DFT results

| Crystal | Space group | Method | Remark | B/G ratio | P-wave velocity V$_{P}$ [km/s] | v$_{t}$ [km/s] | Mean acoustic wave velocity [km/s] | Debye temperature T$_{D}$ [K] | Minimum lattice contribution to the thermal conductivity [W/(m K)] |
|---|---|---|---|---|---|---|---|---|---|
| GeNiO$_{3}$ | No. 148 | r2SCAN+U | - | 2.04 | 7.60 | 4.14 | 4.62 | 646 | 2.0 |
| Ni$_{2}$PtSc$_{5}$ | No. 140 | r2SCAN | metallic, and in good metals electrons carry most of the heat | 6.93 | 4.33 | 1.50 | 1.71 | 192 | 0.58 |
| α-Mo$_{3}$O$_{12}$Sm$_{2}$ | - | r2SCAN | - | 4.37 | 4.25 | 1.78 | 2.01 | 249 | 0.75 |
| Au$_{6}$PdSn | No. 187 | r2SCAN | metallic, and in good metals electrons carry most of the heat | 6.99 | 3.16 | 1.10 | 1.25 | 142 | 0.44 |